Calculated properties

PtHF5(ads) → PtF5(ads) + H(ads) on the Pt(111) surface by r2SCAN+rVV10//rev-vdW-DF2 (remark: this method puts whole depositions too far uphill) -> energy change of the surface reaction, each species adsorbed on its own -0.29 eV
Mo [Im-3m], ordered alloy with Re on 1 of 16 Mo sites, neutral Mo15Re cell of symmetry Pm-3m, in tension along [100], other stresses relaxed by DFT-r2SCAN -> d_min(Mo–Mo) at peak stress (neighbor pairs of the unstrained lattice) 2.78 Å, d_max(Mo–Mo) at peak stress over the neighbour pairs of the undeformed lattice 3.57 Å, minimum Mo–Re distance at maximum stress among atoms that are neighbors in the unstrained crystal 2.77 Å, max. Mo-Re interatomic distance at max. stress (zero-strain neighbor list) 3.54 Å
hexagonal TiB2 [P6/mmm], C hopping between interstitial positions, at the highest saddle for diffusion in three dimensions, C next to 2 B, host B displaced off the lattice sites by DFT-r2SCAN (remark: rough, from a coarse k-mesh) -> V_rel 11.8 Å^3
silicon oxycarbide (amorphous, 9 at% C, 0 at% H, model formula Si42C10O64), reaction Si-O + CH3OH → Si-OCH3 + H-O of one molecule with one Si-O bond, at one 1.67 Å bond picked for a low transition state, with the attacked Si bonded to 4 O, and the leaving O to 2 Si at an angle of 158° to the bond by r2SCAN+rVV10 (remark: the glass is a bond-switching model; other bonds change too) -> zero-point vibrational energy correction for the pre-reactive complex with respect to the separated molecule and glass 0.08 eV
amorphous 3:1:1 indium-gallium-zinc oxide, O atom (bonded to 2 In, 1 Ga and 1 Zn; 3.30 Å from the defect) at an O vacancy holding two H (charge +2; as one H on metal and a hydroxyl; the missing O was bonded to 1 In and 2 Ga; nearest metals Ga at 1.9 Å, Ga at 2.2 Å, In at 2.8 Å, In at 3.4 Å and In at 3.5 Å) by LAK on r2SCAN geometries (remark: such values missed their lab check; a learned potential made the glass) -> electric quadrupole coupling constant C_Q of the O-17 nucleus -2.03 MHz
clean Cu(111) surface, surface Cu atom (bonded to 9 Cu, and to I of the adsorbate; level with the adsorbate-free surface's top heavy atom; one of 9 alike) beside reacted SbI3 (split into Sb (on Cu) and 3 × I (on Cu)), coverage 1.14 per nm² by r2SCAN ΔSCF on r2SCAN+rVV10 geometries (remark: its lab check passed, but had no case like this; other products may be lower) -> Cu 2p3/2 binding energy (referenced to the Fermi level, calibrated to one measured line) 932.70 eV, Cu 2p3/2 relative binding energy (substrate line set to zero) -0.10 eV, ΔBE_initial(Cu 2p3/2) vs. substrate peak -0.26 eV, final-state (screening) contribution to the Cu 2p3/2 binding energy shift from the substrate line 0.16 eV
otherwise bare Si(001)-2×1 surface with rebonded SB-type steps, reaction Br* + H* → HBr(g) (recombinative desorption) at the two atoms of the upper terrace's last dimer (Si-Br and Ge-H), 4.73 nm² cell by rev-vdW-DF2//r2SCAN+rVV10 (remark: not checked against measurements; a structure isn't fully relaxed; the steps were kept buckled, though a level form with spins is lower in some methods) -> energy change of reaction up to the adsorbed products 2.07 eV
interstitial Mo atom in low-density a-SiO2, charge +1, Fermi level at mid-gap, mean over cells' lowest sites by PBEsol on r2SCAN geometries (remark: not checked against measurements; the glass is a bond-switching model) -> solution energy relative to bulk Mo 5.60 eV, dissolution energy with respect to a free Mo atom -1.51 eV
hexagonal GaN (P63mc) in which Sb substitutes for 1.39% of the N (dopant concentration 6.1×10²⁰ cm⁻³), periodic array of neutral dopants, at the undoped r2SCAN lattice, no spin-orbit coupling by DFT-r2SCAN (remark: not checked against measurements) -> energy of the lowest VBM-derived level in the doped crystal relative to the undoped VBM -0.085 eV, VBM spectral weight (lowest split component) 77 %, valence band edge shift due to doping (second split component from the bottom) 0.718 eV, SW of the 2nd-lowest VBM sublevel 15 %
interstitial O near the interface of Al2O3 on 4H-SiC(0001), 5.0 Å into the 4H-SiC from interface 2, the C face, (000-1), of 4H-SiC against Al2O3, bonded to 1 C + 2 Si at charge +2, bonded to 3 Si at charge -2 by DFT-HSE06 (remark: one site in one model; this method missed its lab check) -> (+1/0) charge transition level above the VBM of 4H-SiC 0.13 eV, +1/0 charge-transition level with respect to the 4H-SiC CBM, positive below it 3.01 eV, (+1/0) charge transition level above the a-Al2O3 VBM 2.68 eV, thermodynamic transition level (+1/0), energy below the conduction band minimum of amorphous Al2O3 2.76 eV
all-amorphous HfO2-on-In2O3 stack, Hf atom (bonded to 5 O at 2.00 to 2.13 Å and 1 F at 2.35 Å; bonded to the added F; 3.3 Å into the amorphous HfO2 from the interface) at an O vacancy with added F (charge +1; 2.3 Å into the amorphous HfO2 from the interface) in a stack by r2SCAN ΔSCF on HSE06 geometries (remark: atoms' shifts narrowly missed their lab check; one small model of the interface; the frozen core made Hf's shifts 21% too large in test molecules) -> ΔBE (Hf 4f, same atom, with defect minus without) 0.32 eV
transition state for H diffusion into Si/Ti-terminated Ti5Si3(0001), the most weakly bound atom of an adsorbed layer of 10.4 H atoms/nm² (5 per cell), with the others left on the surface, between its most stable site up to 2.15 Å deep and that 2.15 to 4.3 Å deep by rev-vdW-DF2 -> H local-mode frequency, lower of two normal to the migration path, host frozen 1447 cm-1, ν_⊥(H) (higher of two modes perpendicular to the path, fixed host) 1468 cm-1